First-principles data

## Al(C2H5)Cl adsorbate on Al/Cu-terminated θ-phase CuAl2(101)
rev-vdW-DF2 results
Al–Cl bond distance in the adsorbate: 2.26 Å